Calculations on bunsenite (NiO) (+0.8% (110) biaxial strain) with LDA (remark: not the ground state) yield a magnetic moment per atom of 0.00 μ_B/atom. Calculations on Fe₁₂Pt₃Pd in I4/mmm with AM05 yield a magnetic moment per atom of 2.03 μ_B/atom.